{"formula": "m-hafnia", "case": "Te_O defect, O sublattice position coordinated by 3 Hf atoms, mean separation 2.08 Å, total spin magnetization 0 μB (charge state 0), 1 μB (charge state -1)", "xc": "DFT-HSE06", "remark": "the host also self-traps holes; such energies were too low in their lab check", "vertical emission energy if radiative (hole capture at charge -1) [eV]": 4.47}